Task: estimate the HSE06+D3 result for trigonal HfAs2O6F2 (space group P-3m1, no. 164) (remark: without LO-TO splitting).
Answer: highest-frequency Γ mode without LO–TO splitting 1061 cm⁻¹

Task: estimate the MACE-MPA-0 (machine-learned potential) result for hexagonal Hf4ZnN2S (space group P-6m2, no. 187).
Answer: isotropic shear modulus μ (Hill approximation) 74.72 GPa, Hill Young's modulus EH 192.1 GPa, C11 246.3 GPa, C12 92.72 GPa, C13 109.8 GPa and C33 225.8 GPa

Q: What does PET-MAD-S 1.6 (machine-learned potential) give for orthorhombic CaMgC3 (space group Pmn21, no. 31)?
A: The formation enthalpy is -0.1 eV atom⁻¹.

Q: What does HSE06 give for NaYSeTe (space group R3m)?
A: The CBM effective mass is 0.47 m_0.

Q: What does HSE06 give for tetragonal Mn2AgAl3 (space group P4/mmm, no. 123)?
A: The D(E) averaged from about 0.4 eV below to about 0.4 eV above EF is 0.292 states/eV per atom, the spin polarization ratio near the Fermi energy is -25.62 % and the highest spin moment of any atom is 3.797 Bohr magnetons.

Q: What does HSE06 give for monoclinic Cu4TaNb3O12 (space group C2, no. 5)?
A: The atomic volume is 14 Å³ per atom.

Task: estimate the PBEsol result for orthorhombic Ba2Sr3Pd (space group Immm, no. 71) ((001) in-plane biaxial strain of -0.8%) (remark: without LO-TO splitting).
Answer: highest-frequency Γ mode without LO–TO splitting 147 cm⁻¹

Task: estimate the optB88-vdW result for monoclinic LiHgCl3 (space group C2/m, no. 12).
Answer: atomic volume 24 Å³ per atom

Task: estimate the LDA result for monoclinic ordered AlSe0.25S0.75 (space group Cm, no. 8).
Answer: atomic volume 22 Å³ per atom

Q: What does r2SCAN+rVV10 give for orthorhombic VBiTe (space group Pmn21, no. 31) (remark: not the ground state)?
A: The D(E) averaged from about 0.2 eV below to about 0.2 eV above EF is 0.661 states/eV per atom, the spin polarization ratio near the Fermi energy is 62.68 % and the highest spin moment of any atom is 2.311 Bohr magnetons.

Q: What does HSE06 give for Ba2P (space group Pnnm)?
A: The formation enthalpy is -0.9 eV atom⁻¹.

Task: estimate the PBEsol result for Sc2ZrPd3 (space group P4/mmm).
Answer: Drude ħω_p (rms average over x, y and z) 5.649 eV, unscreened plasma energy in the basal plane 6.016 eV, bare c-axis plasma frequency ωp,c 4.831 eV, direction-averaged resistivity scaling figure of merit (ρ0λ) 8.046 10⁻¹⁶ Ω m², ρ0λ within the basal plane 7.200 10⁻¹⁶ Ω m² and ρλ figure of merit for c-axis transport 10.52 10⁻¹⁶ Ω m²

Task: estimate the HSE06 result for monoclinic ordered MgTe0.25S0.75 (space group Cm, no. 8).
Answer: maximum zone-centre vibrational frequency of the computational cell 343.5 cm⁻¹ and mixing enthalpy with respect to P63mc MgTe and P63mc MgS 49.27 meV per atom

Task: estimate the AK13 result for monoclinic YCuSe2 (space group C2/m, no. 12).
Answer: calculated electronic band gap 1.7 eV

Q: What does MS-B86bl give for tetragonal CrMoNi8 (space group P4/m, no. 83)?
A: The D(E) averaged from about 0.4 eV below to about 0.4 eV above EF is 1.187 states/eV per atom.

Task: estimate the HISS+SOC result for tetragonal Cu2HgSiSe4 (space group I-42m, no. 121) ((001) in-plane biaxial strain of -3%).
Answer: calculated direct band gap 1.674 eV, E_strained − E_unstrained 11.24 meV per atom and average in-plane normal stress (+ tensile, − compressive) -2.743 GPa

Q: What does HSE06 give for TaTiMo2P4 (space group Pmm2)?
A: The atomic volume is 15 Å³ per atom.

Task: estimate the PET-OMat-S (machine-learned potential) result for tetragonal ScPt5P (space group P4/mmm, no. 123).
Answer: bulk modulus B 201 GPa

Task: estimate the r2SCAN result for hexagonal ScZrZn6 (space group P-6m2, no. 187).
Answer: ρ 6.843 g/cm³, mean nearest-neighbour distance 2.718 Å, lattice parameter a 5.846 Å, length of lattice vector c 4.333 Å and mean distance between the scandium site and the 12 closest atoms 2.862 Å

Task: estimate the HSE06 result for orthorhombic WMo2C3 (space group Amm2, no. 38).
Answer: calculated electronic band gap 0.0 eV

Q: What does optB88-vdW give for ScLaRu2Sn2 (space group P4mm)?
A: The calculated electronic band gap is 0.0 eV.

Q: What does HSE06 give for trigonal Ga2AlSb3 (space group P3m1, no. 156)?
A: The calculated direct band gap is 0.960 eV.

Q: What does PET-MAD-S 1.6+D3(BJ) (machine-learned potential) give for orthorhombic Ca3SeC3 (space group Cmmm, no. 65) (+1% strain applied along the [010] axis) (remark: without LO-TO splitting)?
A: The highest-frequency Γ mode without LO–TO splitting is 1682 cm⁻¹.

Q: What does PBEsol+DMFT give for orthorhombic CaLaRu4P4 (space group Cmmm, no. 65)?
A: The largest persistent d-electron local moment in the paramagnet is 0.049 Bohr magnetons, the instantaneous d-shell moment (maximum over sites) is 1.433 Bohr magnetons and the quasiparticle mass enhancement is 1.058.

Q: What does r2SCAN give for monoclinic Lu3Bi2SbO6 (space group C2/m, no. 12) (remark: doubtful)?
A: The D(E) averaged from about 0.4 eV below to about 0.4 eV above EF is 0.175 states/eV per atom.

Task: estimate the rVV10 result for rhombohedral TiCl3 (space group R-3, no. 148) (at 3 gigapascals).
Answer: calculated electronic band gap 0.0 eV

Task: estimate the PBEsol result for trigonal ordered ZnS0.25Se0.75 (space group P3m1, no. 156).
Answer: lowest zone-centre optic mode frequency (negative when imaginary) 43.07 cm⁻¹

Task: estimate the HISS result for hexagonal LaCu2Ga3 (space group P6/mmm, no. 191) ((10-10) in-plane biaxial strain of -1.6%).
Answer: atomic volume 17 Å³ per atom

Q: What does PET-OMat-S (machine-learned potential) give for trigonal InGa5P5Sb (space group P3m1, no. 156) (remark: without LO-TO splitting)?
A: The highest-frequency Γ mode without LO–TO splitting is 361 cm⁻¹.

Q: What does HSE12s give for monoclinic TiGe (space group P21/m, no. 11)?
A: The atomic volume is 16 Å³ per atom.

Q: What does HSE12s give for orthorhombic NiMgGa (space group Amm2, no. 38) (remark: doubtful: the k-mesh, or the interpolation on it, may be too coarse)?
A: The D(E) averaged from about 0.2 eV below to about 0.2 eV above EF is 0.347 states/eV per atom.

Task: estimate the PBEsol result for monoclinic AgCuAl2S2Te2 (space group C2, no. 5).
Answer: bulk modulus B 64 GPa